Simulation summary

orthorhombic MgMnTiO₄ (Imma) by r2SCAN+U => magnetic moment 0.00 μB per atom
cubic LuNi₄Sn (F4̄3m) by DFT (r2SCAN) => magnetic moment 0.00 μB per atom
monoclinic Li₃FeO₄ (C2) by r2SCAN+U => magnetic moment 0.19 μB per atom
hexagonal CsLuSe₂ (P6̄m2) by r2SCAN+rVV10 => magnetic moment 0.00 μB per atom
Li5CaYbBi3 (I4mm) by r2SCAN+rVV10 => magnetic moment 0.00 μB per atom
Cr7Se9Br3 (P1) by DFT (r2SCAN) => magnetic moment 1.11 μB per atom
tetragonal Li₄CaEuPb₂ (P4/mmm) by r2SCAN+rVV10 => magnetic moment 0.00 μB per atom
CaScMoO4 (Imma) by r2SCAN+U => magnetic moment 0.00 μB per atom
CaLa2Os (Pnma) by DFT (r2SCAN) => magnetic moment 0.00 μB per atom
MgMn2Cl6 (Pnnm) by r2SCAN+U+rVV10 => magnetic moment 0.00 μB per atom
Tl3Fe5O9 (C2) by DFT (r2SCAN) => magnetic moment 0.00 μB per atom
rhombohedral UB₉ (R3̄m) by DFT-PBE => magnetic moment 0.00 μB per atom
LiAl(AsO4)F (P-1) by DFT (r2SCAN) => magnetic moment 0.00 μB per atom
orthorhombic MnFe₂O₄ (Pmma) by DFT (r2SCAN) (remark: the magnetic order is undecided) => magnetic moment 0.58 μB per atom; vs lab value: MnFe2O4 (spinel, Fd-3m): saturation moment per atom 0.657 μB (0 K)
tetragonal Ce₆GdTh (I4mm) by DFT (r2SCAN) => magnetic moment 0.93 μB per atom
tetragonal Ca₄AuHgCd₂ (P4/mmm) by DFT (r2SCAN) => magnetic moment 0.00 μB per atom